DD-RSH-CAM gives Sr on the Al site (Sr(Al)) in monoclinic Al7InN8 (space group Cm) (ordered alloy, Wyckoff position 2a, coordinated by 4 N at an average distance of 1.91 Å) a distance from the Sr atom to its nearest neighbour, N (charge -1) of 2.31 Å and a displacement of the Sr atom from the lattice site (charge -1) of 0.06 Å.